LaCeCu2Sn2 in P-3m1, trigonal
functional: GGA-PBE
net moment: 0.15 μB per atom

CuZnO2 in P-6m2, hexagonal
functional: r2SCAN meta-GGA
remark: doubtful
net moment: 0.25 μB per atom

Mn4GaAlC4 in C2/m
functional: WC
remark: not the ground state
net moment: 0.90 μB per atom

HfVSe4, two-dimensional crystal
functional: GGA-PBEsol
net moment: 0.19 μB per atom